Calculated properties

Compound & Symmetry & Case & Theory & Remark & Result \\
\hline
NiAl(110) (clean surface) & - & C atom (bonded to 3 H and N; one of 8 alike) of intact adsorbed Sn(NMe2)4, areal coverage of 1.08 per square nanometer & r²SCAN ΔSCF on r²SCAN+rVV10 geometries & its lab check passed, but had no case like this; partly dissociated, with a bond stretched by over 18% & C 1s core-level binding energy relative to EF (calibrated against one experimental peak) 285.18 eV \\
Ag adatom on a free-standing InSe monolayer containing a single top-layer Se vacancy & - & adsorption geometry, approach from the underside & r²SCAN+rVV10 & - & QTAIM charge of Ag 0.44 e; local magnetic moment on the Ag atom from Hirshfeld partitioning 0.00 μB; net spin moment 1 μB; r_min(Ag–Se) 2.66 Å \\
Cl-covered Si(001)-2×1 & - & reaction SiH3(g) + Cl* → SiH3Cl(g) (abstraction by a radical) at a surface Ge atom next to Ge, 2.36 nm² cell & HSE06-D3(BJ)//r²SCAN+rVV10 with a ωB97M-V cluster correction & not checked against measurements & adsorption energy prior to reaction, negative for binding -0.14 eV; energy of reaction between isolated reactants and isolated products -1.15 eV; E_rxn with the gaseous product still adsorbed, relative to the separated reactants -1.46 eV; desorption energy of the gaseous product 0.31 eV \\
Pd6Ca5Ge6 & Im-3m & r2SCAN-relaxed structure & DFT-r2SCAN & - & Sharvin conductance per unit area through the (001) plane 0.350 ×10¹⁵ S/m²; Sharvin conductance per unit area through the (110) plane 0.358 ×10¹⁵ S/m²; Sharvin conductance per unit area through the (111) plane 0.326 ×10¹⁵ S/m² \\